Computed values

compound; symmetry; case; method; remark; result
Y4Ga2O9; P21/c; -; r²SCAN; -; "mean free path above which phonons carry half of the heat at 300 K (Boltzmann transport, r²SCAN) 37.4 nm; four-phonon scattering fraction for heat-carrying modes at 300 K from the Boltzmann transport equation with r2SCAN 16.0 %; ratio of lattice thermal conductivity to coefficient of linear thermal expansion at 300 K (r2SCAN) 0.34 MW/m"
Cd2AsI; P3m1; -; r2SCAN+rVV10; -; E_form -0.29 eV/atom
ZrNiGe; P-62m; -; r²SCAN; "without scattering by electrons; metallic, and in good metals electrons carry most of the heat; the lattice part leaves out scattering by electrons, so may be too high"; "phononic thermal conductivity κph parallel to the crystallographic a axis at 300 K from the BTE at the r2SCAN level 3.31 W m⁻¹ K⁻¹; b-axis lattice thermal conductivity at 300 K from the Boltzmann transport equation with r2SCAN 3.31 W m⁻¹ K⁻¹; c-axis lattice thermal conductivity at 300 K from the Boltzmann transport equation with r2SCAN 7.87 W m⁻¹ K⁻¹; average lattice thermal conductivity κL at 300 K without isotope scattering (Boltzmann transport equation, r2SCAN) 5.03 W m⁻¹ K⁻¹; κL along the highest-κ direction at 300 K (r2SCAN, BTE) 7.87 W m⁻¹ K⁻¹"
4H-GaN; -; -; r²SCAN; -; E_form -0.63 eV/atom
MgCd2ZnO4; Imma; -; Boltzmann equation in r2SCAN; -; "wave-like tunneling fraction of the lattice thermal conductivity at 300 K from the Boltzmann transport equation with r2SCAN 13.38 %; κL,max/κL,min at 300 K (r2SCAN, BTE) 1.11; lattice thermal conductivity along the least conductive direction at 300 K (BTE, r2SCAN) 4.76 W m⁻¹ K⁻¹; mean fractional phonon linewidth at T = 300 K from r²SCAN Boltzmann transport calculations 4.94 %; BTE-calculated mean phonon thermal conductivity κph at 300 K using the r²SCAN functional 5.01 W m⁻¹ K⁻¹"
MgNi2Sn; Fm-3m; spin-orbit: if heavy; the bands' velocities (r2SCAN, with PBEsol's spin-orbit correction); -; ωp (r2SCAN + SOC correction, if any) 6.49 eV
TiPdPb; Fmm2; temperature: 300; r²SCAN; -; c-axis lattice thermal conductivity at 300 K from the Boltzmann transport equation with r2SCAN 1.77 W m⁻¹ K⁻¹
Li2MoO4; Fd-3m; window: 700 1400; PBEsol; -; "phonon frequency ω of the strongest Raman-active mode with 700 < ω < 1400 cm⁻¹ 896 cm^-1; Raman scattering efficiency of the strongest peak in the 700–1400 cm⁻¹ range 333.3 10⁻⁹ per cm and steradian; total Raman efficiency S_tot in the 700–1400 cm⁻¹ window without LO lines 402.5 10⁻⁹ per cm and steradian; integrated intensity of the strongest Raman peak between 700 and 1400 cm⁻¹ relative to the whole spectrum 49 %; highest Γ-point phonon frequency without LO–TO splitting 896 cm^-1"